Calculated properties

Formula & Case & Theory & Remark & Thermochemical threshold at 0 K [eV] \\
\hline
gas-phase dissociative electron attachment e⁻ + WCp2H2 → WCpH2 + Cp⁻ & - & ωB97M-V//ωB97X-D3(BJ) & not checked against measurements; a ground state's spin is unsure & 3.59 \\
dissociative electron capture by gaseous SiF(NH₂)₂ to form the SiF(NH₂)⁻ anion and neutral NH₂ & - & r2SCAN-D4//ωB97X-D3(BJ) & not checked against measurements & 2.76 \\
the gas-phase dissociative ionization e⁻ + Ge(vinyl) → Ge + C2H3⁺ + 2 e⁻ & - & CCSD(T)//ωB97X-D3(BJ) & not checked against measurements; an atom's spin-orbit lowering may be too small & 11.61 \\
the gas-phase dissociative ionization e⁻ + Ir(C5Me5)(cod) → Ir(cod)⁺ + C5Me5 + 2 e⁻ & cod: 1,5-cyclooctadiene & ωB97M-V//ωB97X-D3(BJ) & not checked against measurements & 11.04 \\
gas-phase ion-pair dissociation e⁻ + PbBr₃ → PbBr₂⁺ + Br⁻ + e⁻ & - & PBE0-D3(BJ)//ωB97X-D3(BJ) & not checked against measurements & 6.94 \\
gas-phase ion-pair formation e⁻ + ZnMe(CH2SiMe3) → ZnMe⁻ + CH2SiMe3⁺ (rearranged) + e⁻ & - & B2GP-PLYP-D3(BJ)//ωB97X-D3(BJ) & not checked against measurements & 8.86 \\
the gas-phase dissociative ionization e⁻ + RuO2F2 → RuOF2⁺ + O + 2 e⁻ & - & PBE0-D3(BJ)//ωB97X-D3(BJ) & not checked against measurements; a ground state's spin is unsure & 13.98 \\
gas-phase dissociative attachment (e + WF₃(NH₂) → NH₂⁻ + WF₃) & - & PBE0-D3(BJ)//ωB97X-D3(BJ) & not checked against measurements; a ground state's spin is unsure & 3.01 \\
gas-phase dissociative electron attachment e⁻ + SiF3(Me-amd) → SiF3⁻ + Me-amd & Me-amd: N,N'-dimethylacetamidinato & B2GP-PLYP-D3(BJ)//ωB97X-D3(BJ) & not checked against measurements & 2.47 \\
gas-phase dissociative ionization e⁻ + SH(OiPr) → S(OiPr) + H⁺ + 2 e⁻ & - & PBE0-D3(BJ)//ωB97X-D3(BJ) & not checked against measurements & 16.74 \\
the gas-phase dissociative electron attachment e⁻ + Mn(EtCp)2 → Mn(EtCp)⁻ + EtCp & - & PBE0-D3(BJ)//ωB97X-D3(BJ) & not checked against measurements; a ground state's spin is unsure & 2.01 \\
the gas-phase dissociative ionization e⁻ + IrCp(CO)(py) → Ir(CO)(py) + Cp⁺ + 2 e⁻ & py: pyridine & B2GP-PLYP-D3(BJ)//ωB97X-D3(BJ) & not checked against measurements & 11.48 \\